Calculated properties

According to HSE06 (relaxed in HSE06) + transition-state theory with r2SCAN prefactors, O vacancy in amorphous In–Ga–Zn–O with a cation ratio In:Ga:Zn of 3:1:2 (remark: a learned potential made the glass; not checked against measurements) has a sample-to-sample standard deviation of the diffusion activation energy, charge +2, 100–400 °C of 0.23 eV.